Simulation summary

NbWCN (space group P3m1), (112̄0) face, 5.9 Å slab by BLYP (remark: doubtful: it includes the strain energy of another functional's geometry) → surface energy 2.7 J m-2
clausthalite (PbSe), (110) face, 11.0 Å slab by PET-OMAD-S (machine-learned potential) → surface energy 0.5 J m-2
Ga2CO (space group P3m1), (11-20) surface, 10.0 Å film by DFT (r2SCAN) (remark: doubtful: it includes the strain energy of another functional's geometry) → surface energy 1.1 J m-2
LiAlS₂ (space group P3m1), (112̄0) face, 9.4 Å slab by PET-OMat-S (machine-learned potential) → surface energy 0.3 J m-2
GeSiO4 (space group P-421m), (001) surface, 16.7 Å film by DFT-PBE (remark: doubtful: it includes the strain energy of another functional's geometry) → surface energy 2.3 J m-2
PdAu (space group P4/nmm), (100) face, 8.6 Å slab by DFT (r2SCAN) (remark: doubtful: it includes the strain energy of another functional's geometry) → surface energy 1.5 J m-2
bcc Li, (110) face, 9.7 Å slab by BLYP → surface energy 0.3 J m-2
RbO₃Br (space group R3m), (112̄0) face, 9.2 Å slab by MACE-MPA-0 (machine-learned potential) → surface energy 0.2 J m-2
InGa₂As₂Bi (space group P3m1), (112̄0) face, 4.3 Å slab by DFT-PBE → surface energy 0.2 J m-2
MnAl (space group P4/mmm), (110) surface, 3.9 Å film by DFT (LDA) (remark: doubtful: it includes the strain energy of another functional's geometry) → surface energy 2.3 J m-2
dhcp Al, (0001) face, 11.8 Å slab by DFT (LDA) (remark: doubtful: it includes the strain energy of another functional's geometry) → surface energy 1.0 J m-2 [expt.: Al (Fm-3m): mean surface energy = 1.14 J/m² (in ultra high vacuum or helium)]
RuCS (space group Pmn2₁), (100) face, 4.3 Å slab by DFT-PBE → surface energy 0.9 J m-2
AlCu (space group R3̄m), (112̄0) face, 8.3 Å slab by EAM (force field) → surface energy 1.5 J m-2
hcp Au, (101̄0) face, 20.2 Å slab by PBE+D3(BJ) (remark: doubtful: it includes the strain energy of another functional's geometry) → surface energy 1.4 J m-2 [expt.: Au (Fm-3m): mean surface energy = 1.39 J/m² (at the melting point)]
anti-CdCl2-type Y₂C, (112̄0) face, 7.2 Å slab by DFT (LDA) (remark: doubtful: it includes the strain energy of another functional's geometry) → surface energy 1.4 J m-2
W (space group Im-3m), (110) surface, 11.2 Å film by PW91 (remark: doubtful: it includes the strain energy of another functional's geometry) → surface energy 3.3 J m-2 [expt.: W (Im-3m): mean surface energy = 2.9 J/m² (crystal-vapour)]